Crystal	Symmetry	System	Functional	Remark	Result	experiment
TaNbO₅	Pmc2₁	substitutional ruthenium on the tantalum site (Ru(Ta)), 1 in 4	BLYP	doubtful: it includes the strain energy of another functional's geometry	ΔE_sub 8.6 eV	-
α-cristobalite SiO₂	-	(001) surface, 10.7 Å film	LDA	-	ionization energy 8.4 eV	SiO2 (amorphous): ionisation energy 9.4 eV
Sn₃Se₂Te	Immm	(100) surface, 4.4 Å film	HSE06	-	E_vac − E_CBM 3.5 eV	-
Nb₂MoWSe₈	-	two-dimensional crystal	PET-MAD-S 1.6 (machine-learned potential)	doubtful: the cells may differ in a second way, such as a distortion that only some of them made, so their differences needn't come from the stated change	mixing energy relative to isostructural NbWSe₄ and NbMoSe₄ sheets -0.907 meV per atom	-